Simulation summary

hybrid DFT (HSE06) gives a defect pair of the hydrogen interstitial and a tungsten dopant on a hafnium site in HfZrO4 (hafnium zirconium oxide) (space group Pc, monoclinic) (total magnetic moment 1 μB for q = 0 and 2 μB for q = -1, metastable configuration at q = -1) (remark: the carrier changes its orbital on the way; from an extrapolated curve; such barriers missed their lab check, and real ones can be far lower) a classical electron trapping barrier from configuration-coordinate potential energy curves, defect charge 0 before capture of 0.02 eV.
hybrid DFT (HSE06) predicts that a beryllium dopant on a gallium site in β-Ga2O3 (at the Ga site with 4 O neighbors (average distance 1.84 Å), spin moment 1 μB in the 0 charge state and 0 μB in the -1 charge state) (remark: the carrier changes its orbital on the way; such barriers missed their lab check, and real ones can be far lower) has a classical electron trapping barrier from configuration-coordinate potential energy curves, defect charge 0 before capture of 0.35 eV and an electron capture barrier from Marcus theory (initial charge state 0) of 0.49 eV.
DFT (r2SCAN) gives a defect pair of the oxygen self-interstitial and the hydrogen interstitial in cubic In2O3 (total magnetic moment 1 μB for q = +2 and 0 μB for q = +1, metastable configuration at q = +2) (remark: the pair isn't bound at some charges; one charge would lose its carrier to a band; the host also self-traps holes; from an extrapolated curve; such barriers missed their lab check, and real ones can be far lower) a classical hole-capture energy barrier from the crossing of the configuration-coordinate curves, initial charge +1 of 0.45 eV and a Marcus barrier height for hole trapping at the defect with charge +1 of 0.46 eV.
DFT (r2SCAN) predicts that a defect pair of a silicon vacancy and a nitrogen dopant on a carbon site in 4H-SiC (space group P6_3mc, hexagonal) (C_h–Si_k site pair, total magnetization 1 μ_B (q = -2) and 0 μ_B (q = -3)) (remark: the carrier changes its orbital on the way; such barriers missed their lab check, and real ones can be far lower) has a classical electron trapping barrier from configuration-coordinate potential energy curves, defect charge -2 before capture of 0.00 eV and an electron capture barrier from Marcus theory (initial charge state -2) of 0.00 eV.